Computed values

formula; symmetry; case; theory; result
BaAl2Te4; No. 125; (101) facet, 13.1-Å-thick slab; GGA-PBEsol; VBM depth below vacuum 5.27 eV
TmAu2; No. 139; (001) facet, 4.5-Å-thick slab; GGA-PBEsol; "⟨d_NN⟩ 3.016 Å; slab thickness between the outermost nuclei 3.087 Å; closest atom–atom distance 3.016 Å"
ordered Ta0.2Nb0.8Mn; No. 123; (101) facet, 8.9-Å-thick slab; GGA-PBEsol; density of states within about 0.2 eV of the Fermi energy 0.916 states/eV per atom
MgSc2Mn; No. 123; neutral point defect C_i, 32 atoms/cell; r²SCAN; "density of states within about 0.4 eV of the Fermi energy 0.848 states/eV per atom; spin polarization ratio near the Fermi energy -22.34 %; net μ_spin per cell 15.58 μ_B; highest spin magnetic moment among all atomic sites 3.061 μ_B"